Mg3Be2Se2Te3 (Imm2, #44) was studied in DFT (r2SCAN), where its θD from the mean sound velocity equals 253.2 K.
CuAu-ordered CuGaS2 (P-4m2, #115) was studied in DFT (PBEsol), where its θD from the mean sound velocity equals 358.5 K. Experiment gives CuGaS2 (I-42d) a Debye temperature of 356 K (single crystal).
Within DFT (PBEsol), CoVAl (I4mm, #107) is found to have a θD from the mean sound velocity of 566.5 K.
Within DFT (r2SCAN), L10 VRh is found to have a θD from the mean sound velocity of 456.1 K.
Na2AlF5 (Immm, #71) was studied in DFT (PBEsol), where its θD from the mean sound velocity equals 473.3 K.
ZrPd2O6 (P-31m) was studied in DFT (r2SCAN), where its θD from the mean sound velocity equals 559.9 K.
Within DFT (r2SCAN), Sc2NAs (R-3m, #166) is found to have a θD from the mean sound velocity of 504.5 K.
InTaNi2 (P4/mmm, #123) was studied in DFT (r2SCAN), where its θD from the mean sound velocity equals 294.1 K.
Pd2AgGe (P4/mmm, #123) was studied in DFT (PBEsol), where its θD from the mean sound velocity equals 262.7 K.
ordered MgS0.25Te0.75 (P3m1, #156) was studied in GAM, where its θD from the mean sound velocity equals 217.6 K.
Nb2Mn (I4/mmm, #139) was studied in DFT (PBEsol), where its θD from the mean sound velocity equals 383.7 K.
Within hybrid DFT (HSE06), MgSc2O (R-3m, #166) is found to have a θD from the mean sound velocity of 498.0 K.
TiHfCr (Imma, #74) was studied in DFT (PBEsol), where its θD from the mean sound velocity equals 204.3 K.
Within DFT (PBEsol), Al (R-3m, #166) is found to have a θD from the mean sound velocity of 413.7 K. In the lab, Al (fcc, Fm-3m) shows a Debye temperature of 394 K.
MgLi2PbS4 (I-42m) was studied in PBEsol+D3(BJ), where its θD from the mean sound velocity equals 234.3 K.
Within MACE-MPA-0 (machine-learned potential), In4GaB2Sb7 (Imm2, #44) is found to have a θD from the mean sound velocity of 195.3 K.